Task: estimate the EAM (force field) result for trigonal CoNi4Cu3 in P3m1.
Answer: volume 11.4 Å³/atom

Q: What does DFT-LDA give for the B_C defect in cubic Cr23C6 in Fm-3m (1/6 substitution)?
A: The density of states within about 0.4 eV of the Fermi level is 0.870 states/eV per atom.

Task: estimate the HSE result for the neutral V_Ge defect in trigonal Ca3PdIn3Ge2 in P31m (27-atom supercell, referenced to the pure elements) (remark: doubtful: it includes the strain energy of another functional's geometry).
Answer: defect formation energy 1.12 eV

Q: What does GGA-PBEsol give for a (010) slab of orthorhombic MgZr3Pt2PdIn2 in Amm2 (d_slab = 13.1 Å)?
A: The density of states within about 0.2 eV of the Fermi level is 0.844 states/eV per atom.

Task: estimate the r²SCAN+D3(BJ) result for Sr2IrO3 in Immm.
Answer: density of states within about 0.2 eV of the Fermi level 0.254 states/eV per atom

Task: estimate the optPBE-vdW result for the (110) surface of V5Sb4 in I4/m (13.8 Å film).
Answer: work function 4.51 eV

Q: What does GGA-PBEsol give for a (010) slab of orthorhombic Y2ScN3 in Immm (d_slab = 9.5 Å)?
A: The surface energy is 1.12 J/m2.

Q: What does GAM give for a (11-20) slab of beta-diniobium carbide (d_slab = 8.1 Å) (remark: doubtful: it includes the strain energy of another functional's geometry)?
A: The surface energy is 3.28 J/m2.

Q: What does PET-MAD-S 1.6 (machine-learned potential) give for tetragonal Sr2Pd4AuGa3 in P-4m2?
A: The bulk modulus is 86 GPa.

Task: estimate the r²SCAN result for the (110) surface of RbCuC2 in P4/mmm (9.5 Å film).
Answer: electron affinity 2.47 eV

Q: What does HSE give for tetragonal Fe3GaAl2 in P4/mmm (remark: doubtful: it includes the strain energy of another functional's geometry)?
A: The energy of formation is 0.14 eV/atom.

Q: What does N12 give for a (001) slab of monoclinic TaW2 in C2/m (d_slab = 18.2 Å)?
A: The work function is 3.48 eV.

Task: estimate the HSE result for a neutral O vacancy in BaSrCaFeO6 in F-43m (30-atom cell).
Answer: net spin moment of the cell 10 μB and largest spin moment on one atom 2.740 μB

Task: estimate the r²SCAN+rVV10 result for the Bi_Se defect in trigonal ordered GeS0.5Se0.5 in P3m1 (1/9 substitution) (remark: doubtful: it includes the strain energy of another functional's geometry).
Answer: substitution energy 1.31 eV

Q: What does DFT-LDA give for the neutral V_Cd defect (site 1 of 2) in orthorhombic ordered Cd0.75Zn0.25S0.5Se0.5 in Cmm2 (cell size N_atoms = 32)?
A: The calculated widest gap near the Fermi level is 0.854 eV and the calculated gap between filled and empty levels is 0.000 eV.

Q: What does HSE give for Ge substituting for P (site 4 of 5) in In4Al2NP5 in Pm (1 in 10) (remark: doubtful: it includes the strain energy of another functional's geometry)?
A: The substitution energy is 2.00 eV.